Simulation summary

r²SCAN predicts that a two-dimensional structure of AcTlI has an E_vac − E_CBM of 3.32 eV.
EAM (force field) gives Ni₄ZrTi₃ (space group I4/mmm) (remark: doubtful) a Voigt–Reuss–Hill shear modulus of 46.49 GPa, a Young's modulus E in the Hill approximation of 125.0 GPa, a maximum zone-centre vibrational frequency of the computational cell of 301.9 cm⁻¹, an isotropic Poisson ratio (VRH) of 0.344, a v_L (polycrystal) of 5.377 km/s and a transverse elastic wave velocity in the polycrystal of 2.623 km/s.
vdW-DF2 predicts that Cd substituting for Na in NaH3PNO3 (space group P63) (1 in 6) has a total spin moment per cell of 0.998 μ_B and a maximum site-projected spin moment of 0.368 μ_B.
GGA-PBEsol gives the (010) face of Ca₂ZnNAs (space group P2₁/m) (3.8 Å film) a specific surface energy of 0.91 J/m².
r2SCAN+D3(BJ) gives a tellurium-for-sulfur substitution (Te_S) in CdIn₂S₂Se₂ (space group C2) (1 in 10) an energy of substitution of 0.73 eV.
r2SCAN+D3(BJ)-ATM gives Bi substituting for Sn (site 1 of 4) in Sn4S3SeTe4 (space group P3m1) (1 in 12) a density of states N(E) averaged over approximately E_F ± 0.4 eV of 0.290 states/eV per atom.
r²SCAN predicts that a sulfur-for-chlorine substitution (S_Cl) in SrH₄O₂Cl₂ (space group C2/c) (1 in 8) has a total spin moment per cell of 1 μ_B and a maximum site-projected spin moment of 0.518 μ_B.
PBEsol+DMFT gives MgNb2S4 (space group Pnnm) a largest lasting magnetic moment of any d shell in the paramagnetic regime of 0.047 μ_B and a largest unscreened (instantaneous) d-shell local moment of 1.656 μ_B.
HSE gives Zn₃V₂O₈ (trizinc divanadate) (space group R-3m) a ρ_calc of 4.883 g/cm3, an average nearest-neighbor distance of 1.784 Å, a lattice parameter along the a axis of 6.017 Å, a lattice constant c of 13.86 Å and an average distance from Zn to its 6 nearest neighbors of 2.119 Å. Measurements on Zn3V2O8 (Cmce) find a density of 5000 kg/m³, or 5 g/cm³.
vdW-DF-C09 gives a neutral niobium vacancy (V_Nb) (site 4 of 4) in Nb₂WAlC₂ (space group P3m1) (48-atom cell, from the pure elements) (remark: doubtful: it includes the strain energy of another functional's geometry) a formation energy of 4.78 eV.
r2SCAN+rVV10 predicts that a manganese-for-zinc substitution (Mn_Zn) (site 1 of 2) in CdHg₂Zn₂Se₅ (space group Cm) (1 in 6) has a total spin moment per cell of 5 μ_B and a maximum site-projected spin moment of 4.440 μ_B.
r²SCAN gives Sc₃Hf₂ZrRu₃Ir₃ (space group Imm2) a density of states N(E) averaged over approximately E_F ± 0.4 eV of 0.284 states/eV per atom, a Voigt–Reuss–Hill shear modulus of 95.03 GPa, a Young's modulus E in the Hill approximation of 244.8 GPa, an excess enthalpy over a mechanical mixture of F-43m ScZrRuIr and F-43m ScHfRuIr of 0.671 meV per atom, an isotropic Poisson ratio (VRH) of 0.288 and a v_L (polycrystal) of 5.149 km/s.
r²SCAN predicts that a chromium-for-manganese substitution (Cr_Mn) in MnCo₂ (space group Fd-3m) (1 in 8) (remark: doubtful: it includes the strain energy of another functional's geometry) has an energy of substitution of 1.02 eV.
BLYP predicts that a neutral silicon self-interstitial (Siᵢ) in Ge₂Si₃ (space group Imma) (50-atom cell, Ge-rich) (remark: doubtful: it includes the strain energy of another functional's geometry) has a formation energy of 5.16 eV.
HISS predicts that Y₄CoIrPd (space group P2/m) has a computed electronic band gap of 0.00 eV.
r²SCAN predicts that neutral gallium on the tellurium site (Ga_Te) in a sheet of HgGaTeI (36-atom cell) has a separation of the outermost nuclei along the surface normal of 5.551 Å, an average displacement of first-nearest-neighbor atoms away from the defect site of 0.025 Å and a maximum atomic displacement in the host lattice of 0.087 Å.
r2SCAN+D3(BJ) gives a germanium-for-carbon substitution (Ge_C) in Sc₂C (discandium carbide) (space group P-3m1) (25% Ge) a density of states N(E) averaged over approximately E_F ± 0.4 eV of 0.814 states/eV per atom.
GGA-PBEsol gives the (110) face of Ge₃Se₄ (space group C2/m) (14.3 Å film) a work function of 5.00 eV.
HSE gives CaAuGa (space group C2/m) a computed electronic band gap of 0.00 eV.
HSE06+D3(BJ) predicts that a neutral sulfur vacancy (V_S) in In₄Se₃S (space group P-3m1) (48-atom cell, from the pure elements) (remark: doubtful: it includes the strain energy of another functional's geometry) has a formation energy of 3.20 eV.
r²SCAN gives a two-dimensional structure of TiSn₄S₅Se₅ (remark: doubtful) an E_vac − E_CBM of 5.71 eV.
GGA-PBEsol predicts that a (100)-cut slab of RuZn₃ (about 7 Å thick, with Cd for the outermost Zn) has a work function of 4.56 eV.
rSCAN predicts that a neutral Al vacancy (next to 8 Al, 3 Nb and 1 W) in NbWAl6 (space group C2/m) (24-atom cell, from the pure elements) (remark: doubtful: it includes the strain energy of another functional's geometry) has a formation energy of 1.43 eV.
SCAN gives paratellurite (tellurium(IV) oxide) a computed largest eigenvalue gap in the neighborhood of the Fermi level of 3.263 eV and a computed energy gap between occupied and unoccupied states of 3.263 eV. When it is measured, the optical gap is 3.75 eV (α).
GGA-PBEsol gives the (111) surface of Pd6Zn2B (space group Fm-3m) (18.3 Å film) a density of states N(E) averaged over approximately E_F ± 0.2 eV of 0.355 states/eV per atom.
r2SCAN+rVV10 predicts that MoPt₃ (space group P6₃/mmc) has a density of states N(E) averaged over approximately E_F ± 0.4 eV of 0.725 states/eV per atom.
vdW-DF2 predicts that the (100) surface of In4GaP5 (space group I-4m2) (6.1 Å film) (remark: doubtful: it includes the strain energy of another functional's geometry) has a specific surface energy of 0.65 J/m².
GGA-PBEsol gives the (100) face of CaZn₂Si₂ (space group I4/mmm) (8.3 Å film) a work function of 3.76 eV.
optB88-vdW predicts that Ge substituting for Sn in Mg3RuPd2Sn3 (space group P-62m) (1 in 9) (remark: doubtful: it includes the strain energy of another functional's geometry) has an energy of substitution of -0.04 eV.
r²SCAN gives a neutral antimony vacancy (V_Sb) in GeSb₂Te₄ (GST-124) (space group R-3m) (28-atom cell, from the pure elements) a formation energy of 0.37 eV.
r2SCAN+rVV10 gives a tantalum-for-chromium substitution (Ta_Cr) in K₂MgH₄Cr₂O₁₀ (space group P-1) (1 in 6) (remark: doubtful: it includes the strain energy of another functional's geometry) an energy of substitution of -0.57 eV.
GGA-PBEsol gives Cl substituting for O (site 1 of 6) in monoclinic BaIrO3 (space group C2/m) (1 in 18) an energy of substitution of 1.71 eV.